| Crystal | Space group | Functional | Result |
|---|---|---|---|
| C9H6Br3N | P-1, no. 2 | r2SCAN+rVV10 | electron mass 5° off the [10−1] direction 3.1 m_0; electron effective mass m* along a direction tilted 3° from the reciprocal axis b* 7.7 m_0; effective mass of electrons at an angle of 18° to the crystallographic a axis 13 m_0 |
| Rb2Pb(OH)6 | R-3 | DFT (r2SCAN) | m_n* parallel to the (001) plane 0.56 m_0; effective mass of electrons along the crystallographic c axis 0.48 m_0 |
| Gadox (Gd2O2S) | - | DFT (r2SCAN) | m_n* parallel to the (001) plane 1.1 m_0; effective mass of electrons along the crystallographic c axis 1.2 m_0 |
| CaVF6 | P-1, no. 2 | r2SCAN+U | electron mass 16° off the [01−1] direction 12 m_0; effective mass of conduction electrons along a direction inclined 17° to the reciprocal lattice vector a* 19 m_0; electron mass 10° off the [011] direction 27 m_0 |
| CsTl2BS3 | P21/m | r2SCAN+rVV10 | electron mass parallel to the b-axis 0.28 m_0; electron mass 4° off the [101] direction 1.0 m_0; electron mass 8° off the [10−1] direction 2.5 m_0 |
| K2ScHBr6 | P-1, no. 2 | r2SCAN+rVV10 | m_e* along [011] 2.4 m_0; effective mass of conduction electrons along a direction inclined 3° to the reciprocal lattice vector a* 29 m_0 |
| Bi2MgO5 | P21/c, no. 14 | DFT (r2SCAN) | m_e* along [10−1] 1.0 m_0; electron mass 26° off the [101] direction 1.8 m_0; electron mass parallel to the b-axis 6.7 m_0 |
| C7H4O2SZn | C2/c | r2SCAN+rVV10 | effective mass of conduction electrons along a direction inclined 18° to the reciprocal lattice vector a* 1.3 m_0; electron mass parallel to the b-axis 3.4 m_0; m_e* (18° from [001]) 5.0 m_0 |
| CaTi3O(PO4)3 | P21/m | r2SCAN+U | electron mass parallel to the b-axis 1.5 m_0 |
| Ca[B(OH)4]2·2H2O | P2/c | r2SCAN+rVV10 | m_e* (18° from [001]) 0.54 m_0; effective mass of conduction electrons along a direction inclined 18° to the reciprocal lattice vector a* 0.55 m_0; electron mass parallel to the b-axis 0.58 m_0 |
| Y3Ag3TiS8 | R-3m, no. 166 | DFT (r2SCAN) | m_n* parallel to the (001) plane 1.9 m_0; effective mass of electrons along the crystallographic c axis 3.6 m_0 |
| Cu3Sb(PO4)4 | Pm, no. 6 | DFT (r2SCAN) | effective electron mass in the a direction 1.2 m_0; electron mass parallel to the b-axis 26 m_0 |
| Na2VSiO4(CO3) | P21/m, no. 11 | r2SCAN+U | electron mass parallel to the b-axis 3.9 m_0; effective electron mass in the a direction 7.4 m_0 |
| Cd2(BO3)(OH)·H2O | P1 | DFT (r2SCAN) | electron mass 10° off the [111] direction 0.39 m_0; electron mass 23° off the [1−11] direction 0.40 m_0; electron mass 6° off the [10−1] direction 0.46 m_0 |
| C12H11ClFeO | P21, no. 4 | r2SCAN+rVV10 | effective electron mass in the a direction 2.2 m_0; electron mass parallel to the b-axis 2.8 m_0; conduction-band effective mass normal to the (001) plane 41 m_0 |
| C13H11Cl2NO2S | P-1, no. 2 | r2SCAN+rVV10 | electron mass 19° off the [10−1] direction 1.7 m_0; electron mass 9° off the [101] direction 3.1 m_0; conduction-band effective mass at 13° to the b direction 6.3 m_0 |
| Ag5BiTe4 | Pmmn | r2SCAN+rVV10 | electron mass parallel to the b-axis 0.084 m_0; effective electron mass in the a direction 0.29 m_0; effective mass of electrons along the crystallographic c axis 0.43 m_0 |
| LiAgCu2Br4 | I-42m | r2SCAN+rVV10 | m_n* parallel to the (001) plane 0.28 m_0; effective mass of electrons along the crystallographic c axis 0.29 m_0 |
| Ca2MnAsO6 | P21/m, no. 11 | r2SCAN+U | electron mass parallel to the b-axis 0.72 m_0; electron mass 6° off the [101] direction 1.3 m_0; electron mass 7° off the [10−1] direction 2.4 m_0 |
| Cs2AmCl4 | I4/mmm, no. 139 | r2SCAN+rVV10 | m_n* parallel to the (001) plane 0.34 m_0; effective mass of electrons along the crystallographic c axis 12 m_0 |
| Ca2MgGe2O7 | P-421m | DFT (r2SCAN) | m_n* parallel to the (001) plane 0.45 m_0; effective mass of electrons along the crystallographic c axis 0.46 m_0 |
| Fr3RbTe2O8 | P-3m1, no. 164 | DFT (r2SCAN) | m_n* parallel to the (001) plane 0.55 m_0; effective mass of electrons along the crystallographic c axis 0.45 m_0 |
| La7MnCl12 | R-3, no. 148 | r2SCAN+rVV10 | effective mass of electrons along the crystallographic c axis 0.63 m_0 |
| Cs6K3GaSb4 | P63/mmc, no. 194 | r2SCAN+rVV10 | m_n* parallel to the (001) plane 0.43 m_0; effective mass of electrons along the crystallographic c axis 3.5 m_0 |
| KVNiAs2 | I-4m2, no. 119 | DFT (r2SCAN) | m_n* parallel to the (001) plane 1.3 m_0; effective mass of electrons along the crystallographic c axis 2.4 m_0 |
| CdPaCl6 | R-3 | r2SCAN+rVV10 | m_n* parallel to the (001) plane 4.9 m_0; effective mass of electrons along the crystallographic c axis 2.6 m_0 |
| Sr2GaAsTe5 | Cmc21, no. 36 | r2SCAN+rVV10 | effective electron mass in the a direction 0.15 m_0; effective mass of electrons along the crystallographic c axis 0.37 m_0; electron mass parallel to the b-axis 0.87 m_0 |
| BaPtBr4 | I-4m2, no. 119 | r2SCAN+rVV10 | m_n* parallel to the (001) plane 0.52 m_0; effective mass of electrons along the crystallographic c axis 12 m_0 |
| CaSbF5 | C2/c | DFT (r2SCAN) | effective mass of electrons along the crystallographic c axis 1.6 m_0; electron mass parallel to the b-axis 2.3 m_0 |
| NbSe2Cl2 | P-1, no. 2 | r2SCAN+rVV10 | effective mass of electrons at an angle of 22° to the crystallographic a axis 0.60 m_0; m_e* (6° from [001]) 5.8 m_0; electron effective mass m* along a direction tilted 6° from the reciprocal axis b* 7.3 m_0 |
| Li3PoO3(OH) | P21/m, no. 11 | r2SCAN+rVV10 | effective mass of conduction electrons along a direction inclined 2° to the reciprocal lattice vector a* 1.1 m_0; electron mass parallel to the b-axis 1.8 m_0; m_e* (2° from [001]) 4.5 m_0 |
| Rb2SnI2Br2 | I4/mmm, no. 139 | r2SCAN+rVV10 | m_n* parallel to the (001) plane 0.18 m_0; effective mass of electrons along the crystallographic c axis 4.0 m_0 |